GaIn3O6 (Cm) by PBE => average first-shell bond length around the In site 2.189 Å
In4S3Te3 (C2/m), pressure: 3 GPa by r2SCAN+D3(BJ) (remark: doubtful: the result may have an error that comes from the set-up or the analysis) => average first-shell bond length around the In site 2.753 Å
La2In2N3F3 (Pm) by r2SCAN => average first-shell bond length around the In site 2.533 Å
GaInO3 (Cm) by PBEsol => average first-shell bond length around the In site 2.124 Å
In3AlO6 (Cm) by PBE => average first-shell bond length around the In site 2.175 Å